DFT results

Crystal & Symmetry & Theory & Bulk elastic modulus [GPa] \\
\hline
monoclinic Ni9Li2Si3O16 & #8 & r²SCAN & 197 \\
cubic Fe12Y11C18 & #217 & r²SCAN & 156 \\